β-Si₃N₄, As incorporated on the Si sublattice, charge state +1 | r²SCAN | distance from As to N (the 4 nearest N): 1.78 Å | stretching force constant between As and N (the 4 nearest N): 18.5 eV/Å²